Crystal  Case  Theory  Remark  Segregation energy from its most stable site in bulk Ru (negative if bound) (mean per solute atom) [eV]
Cl at the asymmetric 70° grain boundary (10 -6 -4 1)/(8 -6 -2 -9) in hcp Ru  lowest arrangement found, 7.94 solute atoms per nm²  PBEsol  not checked against measurements; the solute changed the boundary's structure; a lower structure may exist  -3.71